Computed values

At the r2SCAN+rVV10 level, NaAlSeS in Cc shows an average volume per atom of 23.8 Å³/atom. At the HSE06 level, Sr4As2BrCl in P2/m shows a calculated minimum direct energy gap of 2.01 eV. At the r2SCAN level, SnSeS in P21/m shows an average volume per atom of 26.3 Å³/atom. At the r2SCAN level, In3NbO6 in P312 shows a mass density of 5.13 g/cc and a cohesive energy of 5.08 eV atom⁻¹. At the r2SCAN+rVV10 level, Na2ZnSiTe4 in I-4 shows a ΔHf of -0.59 eV atom⁻¹. According to Boltzmann equation in PET-OMAD, on a structure that the potential relaxed and DFT didn't, CsTaMoN4 in P6_3 (temperature: 300) has a proportion of lattice thermal conductivity due to interband phonon tunnelling at 300 K (Boltzmann transport, machine-learned interatomic potential) of 27 %, a Γ_4ph/Γ_total of heat-carrying modes (300 K, BTE, ML potential) of 26 % and a Λ at κ_cum/κL = 0.5 (MLP-based phonon BTE, 300 K) of 2.8 nm. At the r2SCAN+rVV10 level, BaSn2Ge4 in Cmcm shows a total magnetic moment per atom of 0.00 μB/atom. At the r2SCAN level, RbGaGe2O6 in C222_1 shows a ΔHf of -1.91 eV atom⁻¹. At the HSE06 level, RbAsCl6 in R-3 shows a calculated band gap of 2.31 eV. At the r2SCAN level, AlRhO3 in P6_3/mmc (remark: without LO-TO splitting) shows a highest phonon wavenumber at q = 0 (without LO–TO splitting) of 718 cm^-1. At the r2SCAN level, LiYbAlF6 in P-31c shows a mass density of 4.96 g/cc, a decomposition energy (negative if stable) of -6 meV atom⁻¹ and a cohesive energy of 5.17 eV atom⁻¹. At the r2SCAN level, BaInAsS in Cmc21 shows a ΔHf of -1.28 eV atom⁻¹. At the optB86b-vdW level, Cd5Te4I2 in Cm shows a total magnetic moment per atom of 0.00 μB/atom. At the PBEsol level, La3Po4 in Cmmm shows a mean linear thermal expansion coefficient at 300 K (full QHA, PBEsol) of 12.5 ppm/°C and an absolute ratio of negative- to positive-Grüneisen mode contributions to thermal expansion at 300 K (PBEsol) of 1 %. According to r2SCAN, RbAlSi2O6 in C222_1 (temperature: 300) has a MFP below which phonons contribute 50% of κ_lat at 300 K (r²SCAN, BTE) of 1.5 nm. According to r2SCAN, C14 CaAl2 in P63/mmc has a photon-energy span of the hyperbolic band of 0.00 eV, a metric chroma (C*) of 3, a lightness index L* of 80, an a* of 1, a CIE b* of -3 and a minimum plasma frequency over polarization directions of 4.45 eV. According to r2SCAN, HfTiRe2 in Fm-3m has a ΔHf of -0.34 eV atom⁻¹. According to HSE06, Si(NH2)F3 in C222_1 has a calculated band gap of 8.91 eV. According to PBEsol, PdSb2 in Fm-3m has a ΔHf of -0.30 eV atom⁻¹. At the r2SCAN level, RhAlSi in Pnma shows a planar-surface αs of 51 %, a −ε′/ε″ (633 nm) of 0.00, a reflectivity at 633 nm of 41 %, a T_vis (daylight, 10 nm thick film) of 31 %, a ΔR between polarizations at 633 nm of 11 points and a mean imaginary relative permittivity ε″ due to interband transitions in the 800–2500 nm range of 25.1. At the HSE06 level, TlSnS in P-3m1 shows a calculated band gap of 0.46 eV. According to PBEsol, LiSc2TcAg2 in P4/mmm has a total magnetic moment per atom of 0.00 μB/atom. At the PBEsol level, TiMo3 in Fm-3m shows a ρph(300 K) along the most conductive axis of 7.17 μΩ cm, a resistivity anisotropy ρ_max/ρ_min of 1.00, a Ziman resistivity ρe-ph at T = 77 K of 0.76 μΩ cm, a phonon-limited TCR at 300 K of 0.39 % per K, a Drude relaxation time at 300 K of 12.0 fs and a ħω_p (PBEsol) of 7.53 eV. At the r2SCAN+rVV10 level, Rb2Se2 in P-62m shows a calculated Kane energy parameter of the lowest vertical band-to-band transition of 0.09 eV.